Ta(NMe2)5 adsorbed on bare GaAs(110) (non-dissociative adsorption, θ = 0.74 nm⁻²) was studied in r2SCAN+rVV10, where its shortest Ta_ads–As_surf bond distance equals 2.99 Å, its shortest N_ads–Ga_surf bond distance equals 2.03 Å, its largest change in Ta-N bond length on adsorption equals 0.338 Å, its largest change in C-N bond length on adsorption equals 0.025 Å and its largest change in C-H bond length on adsorption equals -0.013 Å.